Calculated properties

gamma-trisilicon tetranitride (Fd3̄m), under biaxial strain of +2% in the (111) plane | HSE06 | calculated band gap: 4.27 eV [observed: unstrained Si3N4 (c (cubic), Fd-3m): band gap = 4.8 eV]
Cs₂NiF₅ (P4/mmm), -3.6% strain applied along the [001] axis | HSE06 (remark: doubtful: two programs disagree under PBEsol) | calculated band gap: 3.55 eV